Computed values

Calculations on the reaction BuNH2 → C4H10N* + H* (by N-H scission, with the H going to the surface's N; BuNH2 = butylamine) on bare TiN(100) slab (simulation cell cross-section 1.16 nm²) with rev-vdW-DF2//r2SCAN+rVV10 (remark: r2SCAN+rVV10 missed its lab check on barriers) yield a ΔE‡ (from the adsorbed state) of 1.06 eV and an apparent barrier (transition state vs. separated reactants) of -0.12 eV.